DFT-r2SCAN gives Fe3Se4S2 in Pm a heat of formation of -0.3 eV/atom.
DFT-PBEsol predicts that Sc3O in P6322 has a bulk modulus B0 of 90 GPa.
DFT-r2SCAN gives TiTa6W5 in Immm a surface energy γ of the lowest-energy face in its most stable termination of 2.54 J/m^2 and an electron work function for the energetically most favorable surface orientation and termination of 4.66 eV.
r²SCAN+rVV10 gives TlGd2CuSe4 in Cmcm a computed electronic band gap of 1.0 eV.
r²SCAN+rVV10 predicts that CdPb2Br6 (10-12) in P-3 has a γ_surf of 0.2 J/m^2.
DFT-r2SCAN predicts that a lithium interstitial defect in inverse spinel SnZn2O4 in Imma (remark: may include the filling of a band) has a Li binding energy (one added atom) of 0.67 eV and an insertion voltage V_ins (one Li atom added) of 0.67 V.
r²SCAN+rVV10 predicts that tetragonal perovskite TiBaO3 has a net magnetic moment μ of 0.0 μB/atom.
HSE06, as a correction to r²SCAN+rVV10 predicts that C2N2 (001) in Pa-3 (atoms: as cut, against: Si) has an IP (HSE06) of 10.09 eV and a HSE06 electron affinity of 3.72 eV.
the study of adsorption in HSE06 (starting from r²SCAN's structures) predicts that monoclinic Cu2GeS3 (010) (remark: at this coverage) has a hydrogen adsorption energy calculated with the HSE06 hybrid functional of 0.26 eV.
r²SCAN+rVV10 predicts that ZrSc3O (001) in P4/mmm has a γ_surf of 1.4 J/m^2.
vdW-DF-cx predicts that TaTe5 (041) in Cmcm has a workfunction of 4.4 eV.
DFT-r2SCAN gives the (001) surface of ZrFe2Si2 in I4/mmm a workfunction of 3.5 eV.
DFT-r2SCAN gives Sr8Ba7KO16 (111) in C2/m a γ_surf of 0.5 J/m^2.
r²SCAN+rVV10 gives MgCu2SiTeSe3 in Cm a mass per unit volume of 4.91 g/cm^3, an energy relative to competing phases of 57 meV/atom and an atomisation energy per atom of 3.72 eV/atom.
DFT-r2SCAN predicts that the (100) surface of Pd5B in P21/c has a workfunction of 4.8 eV.
r²SCAN+U predicts that ilmenite-type VCuO3 in R-3 has an elongation ratio of the Wulff shape of 1, a flatness of the Wulff construction of 1.49, a fraction of the Wulff shape covered by the predominant {hkl} family of 37 %, a Wulff-shape surface energy Σγ_hkl A_hkl/ΣA_hkl of 0.58 J/m^2, a formation energy of a 5 nm nanoparticle of -1.748 eV/atom and a degree of sphericity of the equilibrium crystal habit of 0.914.
DFT-r2SCAN gives a single indium impurity atom in PtGe64 in R-3m an In solution energy E_sol of 0.20 eV, an In solution enthalpy at saturation of 0.60 eV and an In-induced volume change per dopant atom of 10.5 Å³.
r²SCAN+rVV10 gives BeNa6O4 (10-10) in P63mc a γ_surf of 0.7 J/m^2.
DFT-r2SCAN predicts that VCuK2Te4 in Fddd has a computed electronic band gap of 0.8 eV.
DFT-HSE06 gives Sn7Ti3O20 in Cmmm a computed min. direct gap of 3.75 eV, a mass per unit volume of 6.23 g/cm^3 and an energy relative to competing phases of 35 meV/atom.
DFT-r2SCAN gives Ir16AlCa7O48 in Cm a shear modulus of 46 GPa and a tensile modulus of 120 GPa.
DFT-PBEsol gives SnHfY in I4/mmm a Wulff-shape surface energy Σγ_hkl A_hkl/ΣA_hkl of 1.17 J/m^2, a fraction of the Wulff shape covered by the predominant {hkl} family of 44 %, a flatness of the Wulff construction of 1.58, an elongation ratio of the Wulff shape of 1, a degree of sphericity of the equilibrium crystal habit of 0.88 and a formation energy of a 5 nm nanoparticle of -0.321 eV/atom.
DFT-r2SCAN gives RhBO3 in R-3c a shear modulus of 118 GPa and a tensile modulus of 303 GPa.
DFT-PBEsol predicts that Sb3Te2 in P-3m1 has a mass per unit volume of 6.67 g/cm^3, an energy relative to competing phases of 3 meV/atom and a density of states at the Fermi level of 0.05 per eV per atom.
DFT-r2SCAN gives PtFe4 in I4/m a volume per atom of 13 Å³/atom.
DFT-r2SCAN gives Hf3ThN5 in Cmcm a mass per unit volume of 11.97 g/cm^3, an energy relative to competing phases of -32 meV/atom, an atomisation energy per atom of 7.39 eV/atom and a density of states at the Fermi level of 0.14 per eV per atom.
DFT-r2SCAN gives dolomite-type MgSnB2O6 an ionisation energy of a hydrogen-like donor of 225.4 meV, an orbit radius of a donor electron in the hydrogenic model of 4.2 angstrom and a static relative permittivity εr screening a point charge of 8.1.
the study of doping limits (r²SCAN, against HSE06's band edges) predicts that Mg5TeSe4 in I-4 has a Fermi-level limit for hole doping, measured upward from the top of the valence band of 0.55 eV and an n-type Fermi-level pinning position below the conduction band edge of -0.614 eV.
r²SCAN+U predicts that a neutral vacancy on the oxygen sublattice in MnZnSiO4 in R-3 has a vacancy-induced change in total magnetic moment of 0.00 Bohr magnetons.
r²SCAN+rVV10 predicts that HgTl2SiTe4 in I-42m has a volume per atom of 31 Å³/atom.
DFT-r2SCAN predicts that the (100) surface of Zr4Pd2O in Fd-3m has a γ_surf of 1.9 J/m^2.
DFT-r2SCAN gives WC-type WN (10-10) (slab: large) a H2O adsorption energy (r2SCAN) of -0.69 eV, a NH3 adsorption energy (r2SCAN) of -1.04 eV and a r2SCAN adsorption energy difference (H2O minus NH3) of 0.35 eV.